When Zn on Ga's site next to Zn on Ga's site in InGaZnO4 (space group P2/m) (Ga and Zn ordered in rows, charge -1, spin 1/2, about Cs symmetry, nucleus: Zn with 4 O at 1.96 to 2.00 Å, 2.0 Å from the atom with the most spin) is calculated with PBEsol on HSE06 geometries (remark: the isotropic part lacks core polarization), the isotropic ⁶⁷Zn hyperfine coupling a is -15.1 MHz and the axial ⁶⁷Zn hyperfine coupling b (A∥ = a + 2b) is -2.45 MHz.